NiAgBi4 (No. 123) was studied in LDA (remark: doubtful: it includes the strain energy of another functional's geometry), where its formation energy per atom equals 0.06 eV/atom.

Within PET-OMAD-S (machine-learned potential), InAlTe2 (No. 160) is found to have a formation energy per atom of -0.30 eV/atom.

Within SevenNet-0 (machine-learned potential), AlGaIn6N6As2 (No. 8) is found to have a formation energy per atom of -0.01 eV/atom.

ScGa3Al3Sb7 (No. 160) was studied in PBEsol, where its formation energy per atom equals -0.13 eV/atom.